First-principles data

- PbAt2 (R-3m), sheet, 2 layers: TASK hole conductivity effective mass (directional harmonic mean) 1.420 m₀
- ordered ScOCl0.5Br0.5 (Pmm2, No. 25): LDA (remark: doubtful) hole conductivity effective mass (directional harmonic mean) 1.681 m₀
- ordered AtBr2.5Cl0.5 (Cm, No. 8): HSE06+D3(BJ) (remark: doubtful: it relaxed to a cell whose proportions differ from the given one's by over 8%) hole conductivity effective mass (directional harmonic mean) 1.237 m₀, highest zone-center phonon frequency of the computed cell 302.4 cm^-1, ΔH_mix relative to AtCl3 (Cmc21) and AtBr3 (Cmc21) -2.260 meV atom⁻¹
- ordered LiMg0.5Cd1.5ScTe4 (C2, No. 5): LDA (remark: doubtful) hole conductivity effective mass (directional harmonic mean) 0.823 m₀
- Bi3O4Se2Y (Amm2, No. 38): r2SCAN+rVV10 hole conductivity effective mass (directional harmonic mean) 0.548 m₀, ΔH_mix relative to Bi2O2Se (I4/mmm) and Y2O2Se (I4/mmm) 1.581 meV atom⁻¹
- Nb3Ni5Sb5 (C2, No. 5): PBEsol hole conductivity effective mass (directional harmonic mean) 0.913 m₀, G_VRH 62.12 GPa, isotropic Young's modulus in the Voigt–Reuss–Hill (VRH) scheme 160.3 GPa, isotropic Poisson ratio (VRH) 0.290, polycrystalline longitudinal elastic wave velocity vl 5.172 km/s
- ordered AgAl0.75In0.25Se2 (C2, No. 5): r²SCAN hole conductivity effective mass (directional harmonic mean) 0.454 m₀, ΔH_mix relative to AgInSe2 (I-42d) and AgAlSe2 (I-42d) 3.850 meV atom⁻¹
- Be2CdSSe2 (Cc, No. 9): r²SCAN hole conductivity effective mass (directional harmonic mean) 0.506 m₀, ΔH_mix relative to CdBe2S3 (Cc) and CdBe2Se3 (Cc) 6.503 meV atom⁻¹
- ordered Al0.5Ga1.5S3 (Cm, No. 8): r²SCAN hole conductivity effective mass (directional harmonic mean) 0.718 m₀, G_VRH 21.81 GPa, isotropic Young's modulus in the Voigt–Reuss–Hill (VRH) scheme 53.91 GPa, ΔH_mix relative to Ga2S3 (I41md) and Al2S3 (I41md) 1.688 meV atom⁻¹, isotropic Poisson ratio (VRH) 0.236, polycrystalline longitudinal elastic wave velocity vl 4.639 km/s
- ordered In0.4Al0.6P0.8As0.2 (Imm2, No. 44): r²SCAN hole conductivity effective mass (directional harmonic mean) 0.403 m₀
- CaMgP2Se6 (R3), sheet, 3 layers: vdW-DF-cx hole conductivity effective mass (directional harmonic mean) 0.821 m₀
- ordered Ga0.2Al0.8P0.8As0.2 (Imm2, No. 44): r²SCAN hole conductivity effective mass (directional harmonic mean) 0.387 m₀